Compound & Symmetry & System & expt. & Functional & Remark & E_form [eV/atom] \\
\hline
rock-salt PuSb & - & - & formation enthalpy = -150 kJ/mol (298 K) & OFR2 & - & -0.86 \\
Si2SO3 & #5 & - & - & HSE & - & -2.34 \\
PtNi8 & I4/mmm & - & - & HSE & doubtful: it includes the strain energy of another functional's geometry & -0.12 \\
H6SeSBr2 & #160 & - & - & vdW-DF3-opt1 & doubtful: it relaxed to a cell whose proportions differ from the given one's by over 8% & -0.28 \\
ordered In0.5Ga0.5Se0.5Te0.5 & #156 & freestanding sheet, 1-layer-thick film & - & PET-MAD-S 1.6+D3(BJ) (machine-learned potential) & - & -0.42 \\
Hf5ZrSn2Ge & #38 & - & - & TM & - & -0.60 \\
HfAuAl & #187 & - & - & PET-OMat-S (machine-learned potential) & - & -0.56 \\
PdSnSe4 & #12 & - & - & PET-MAD-S 1.6 (machine-learned potential) & doubtful: it includes the strain energy of another functional's geometry & -0.33 \\
Zr4TiIn5 & P4/mmm & - & - & r2SCAN+SOC & doubtful: it includes the strain energy of another functional's geometry & -0.40 \\
MoIr2Al & #123 & - & - & PET-OMAD-S (machine-learned potential) & - & -0.60 \\
ordered Cd0.8Hg0.2Se0.2Te0.8 & #44 & - & - & HSE & - & -0.55 \\
Pt2CoNiAl6 & #6 & - & - & GGA-PBEsol & - & -0.76 \\